Q: What does r2SCAN + spin-orbit coupling give for MnCoRhZn (F-43m)?
A: The magnetic anisotropy constant is 1.22 MJ/m³ and the magnetic anisotropy energy is 0.20 meV per magnetic atom.